DFT results

HSE06+D3 predicts that (NF3)(CF4) (R3m, rhombohedral) has an energy of formation of -1.34 eV/atom.
rev-vdW-DF2 gives Nb2MoB2C2 (R-3m, rhombohedral) an energy of formation of -0.45 eV/atom.
r2SCAN gives TaP (I41md, tetragonal) an energy of formation of -1.03 eV/atom.
r²SCANh predicts that Tl4CdTe3 (I4/mcm, tetragonal) has an energy of formation of -0.37 eV/atom.
r2SCAN predicts that Zr6BeB11 (P-62m, hexagonal) has an energy of formation of -1.01 eV/atom.
r²SCAN+D4 gives rhombohedral Sb2Te3 an energy of formation of -0.13 eV/atom. Experiment gives it a formation enthalpy of -57 kJ/mol, or -0.118 eV/atom (trigonal).
r2SCAN predicts that PbHfGeO5 (P-1, triclinic) has an energy of formation of -2.44 eV/atom.
r2SCAN gives K4RuGe (P4/nmm) an energy of formation of -0.06 eV/atom.
PBEsol gives W5Ge3 (I4/mcm, tetragonal) an energy of formation of 0.30 eV/atom.
r²SCAN+rVV10 predicts that Y4Se3S (Pm-3m, cubic) (non-spin-polarized) has an energy of formation of -2.08 eV/atom.
r2SCAN predicts that LaPd (Pm-3m, cubic) has an energy of formation of -0.77 eV/atom. Experiment gives LaPd (Cmcm) a formation enthalpy of -150 kJ/mol (298 K, high temperature calorimetry).
PBE0 gives SrBrF3 (P-6m2, hexagonal) an energy of formation of -2.61 eV/atom.